{"compound": "clean Ru(0001)", "system": "reaction Ru(tmm)(CO)3 → Ru(tmm)(CO)2* + CO* (Ru(tmm)(CO)3 = tricarbonyl(trimethylenemethane)ruthenium) at a full inhibitor layer of 1-octanethiol (bound by OctSH → C8H17S* + ½ H2; 5.7 per nm²), 1.57 nm² cell", "method": "r2SCAN+rVV10", "remark": "an unconfirmed saddle; the inhibitors move aside, over an unknown barrier", "shorter of the two reacting Ru-C distances at the TS [Å]": 2.57, "longer forming-or-breaking Ru-C distance at the TS [Å]": 3.83, "interatomic distance of the reacting Ru–Ru pair in the TS geometry [Å]": 2.71}
{"compound": "bare Cu(111)", "system": "reaction Ru(chd)(CO)3 → Ru(chd)(CO)2* + CO* (Ru(chd)(CO)3 = tricarbonyl(1,3-cyclohexadiene)ruthenium) at a full inhibitor layer of 3-hexyne (bound by hexyne → C6H9* + ½ H2; 2.7 per nm²), less one molecule per cell,, 1.48 nm² cell", "method": "r2SCAN+rVV10", "remark": "the inhibitors move aside, over an unknown barrier", "r‡(Ru–C) for the reacting atoms [Å]": 2.50, "r‡(Ru–Cu) for the reacting atoms [Å]": 3.13, "r‡(C–Cu) for the reacting atoms [Å]": 3.22}